First-principles data

Compound & Symmetry & Functional & Remark & Result \\
\hline
La2Pt4InPb3 & P-4m2 & r2SCAN & doubtful & optical reflectivity at a wavelength of 589 nm 56.02 %; k at 589 nm 3.047 \\
N2 P1 Y2 & I4/mmm & BEEF-vdW & - & atomic volume 17.4 Å3/atom \\